{"formula": "Ge(100)-(2×1), with one H on each dimer atom", "case": "surface Ge atom (bonded to 3 Ge, and to Ta of the adsorbate; 0.3 Å above the adsorbate-free surface's top heavy atom) beside the adsorbed product of the step Ge-H* + Ta(NMe2)5 → Ge-Ta(NMe2)4* + HNMe2, coverage 0.78 per nm²", "xc": "r²SCAN+rVV10", "remark": "the product may have lower forms", "shortest bond length Ge-Ge [Å]": 2.50, "longest bond length Ge-Ge [Å]": 2.54, "bond length Ge-Ta (to the adsorbate) [Å]": 2.90}